First-principles data

r²SCAN+rVV10 gives half-Heusler LiPZn a bulk modulus of 72 GPa.